Formula  Theory  Theoretical minimum direct band gap [eV]  D_calc [g/cm3]  Signed distance to the hull of all other phases (positive above) [meV per atom]  experiment
ottemannite Sn2S3  HSE06+D3  1.06  4.98  2  density = 4.806 g/cm³ (ottemannite, calculated from X-ray cell)